When SiH(CH3)3(ads) → SiH(CH3)2(ads) + CH3(ads) on Ru(0001) at an acac precoverage of 2.5 nm⁻² (1.59 nm² cell, acac: acetylacetonate) is calculated with rev-vdW-DF2 (remark: this method missed its lab check on clean surfaces' barriers; the saddle has no imaginary mode on a rigid slab; DFT didn't follow the whole path; an earlier saddle may be higher; the clean surface's cell may differ in width), the ΔETS relative to the clean surface (gas-phase reference for both) is -0.04 eV.
When the reaction Rh(EtCp)(cod)* → Rh(cod)* + (EtCp)* on Rh(211) precovered with 1.1 (EtCp) per nm² (1.78 nm² cell, cod: 1,5-cyclooctadiene) is calculated with rev-vdW-DF2 (remark: this method missed its lab check on clean surfaces' barriers; the clean surface was searched harder than the layer), the ΔETS relative to the clean surface (gas-phase reference for both) is 0.34 eV.
When N2O* → NO* + N* on Mo(110) already carrying 8.9 × 10¹⁴ Cl adatoms/cm² (slab cell with a surface area of 1.12 nm²) is calculated with r²SCAN+rVV10//rev-vdW-DF2 (remark: the same calculation in rev-vdW-DF2 missed its lab check on clean surfaces' barriers; the layer rearranges into a higher form than its reference, and a lower one may exist; the clean surface's value is doubtful), the ΔETS relative to the clean surface (gas-phase reference for both) is 1.92 eV.